{"formula": "HgCdSeTe", "sg": "P4̄m2, no. 115", "xc": "M06-SX", "computed lowest direct bandgap [eV]": 0.658}
{"formula": "Pt3Ni", "sg": "P63/mmc", "case": "at 8 GPa", "xc": "DFT (PBEsol)", "volume [Å^3/atom]": 13.6}
{"formula": "Ba₂PtHgN", "sg": "P4/mmm, no. 123", "xc": "MACE-MPA-0 (machine-learned potential)", "C44 [GPa]": 15.74, "Voigt-Reuss-Hill Poisson ratio ν_VRH": 0.308, "polycrystalline longitudinal sound velocity [km s⁻¹]": 2.944, "transverse sound velocity v_t of the polycrystalline aggregate [km s⁻¹]": 1.551, "θ_D^el [K]": 170.8}
{"formula": "ilmenite-type calcium stannate", "xc": "DFT (PBEsol)", "electron effective mass m* [mₑ]": 0.37}
{"formula": "Ir₃RhAl₄", "sg": "P2/m, no. 10", "xc": "PET-MAD-S 1.6 (machine-learned potential)", "compression modulus [GPa]": 196}
{"formula": "Zr₂GePTe₂", "sg": "P4̄m2, no. 115", "case": "on the lattice of Zr2GeAsTe2", "xc": "rev-vdW-DF2", "DOS within ~0.2 eV of E_F [states/eV per atom]": 0.334}
{"formula": "Mn₄Ni₅", "sg": "I4/mmm, no. 139", "case": "+3% biaxial strain in the (001) plane", "xc": "GAM", "remark": "not the ground state", "net magnetic moment μ [μ_B/atom]": 1.90}
{"formula": "BaCa₂Cu₂Ga₂", "sg": "R3̄m, no. 166", "xc": "DFT (r2SCAN)", "volume [Å^3/atom]": 26.8}
{"formula": "Hf₂FeSi₂", "sg": "C2/m, no. 12", "xc": "PET-OMat-S (machine-learned potential)", "compression modulus [GPa]": 170}
{"formula": "wurtzite magnesium selenide", "sg": "P6₃mc, no. 186", "case": "-1.5% uniaxial strain along [11-20]", "xc": "hybrid DFT (HSE06)", "computed bandgap energy [eV]": 3.68, "expt.": "unstrained MgSe (zincblende, F-43m): band gap = 4.0 eV"}
{"formula": "Mg4Sn3S7", "sg": "Imm2", "case": "at 0.5 GPa", "xc": "hybrid DFT (HSE06)", "volume [Å^3/atom]": 20.7}
{"formula": "Nb₄CrCuB₄", "sg": "P4/m, no. 83", "xc": "DFT (r2SCAN)", "a-axis length [angstrom]": 5.899, "unit cell dimension c [angstrom]": 3.286, "mass density [g/cm³]": 7.702, "average nearest-neighbour interatomic distance [angstrom]": 2.146}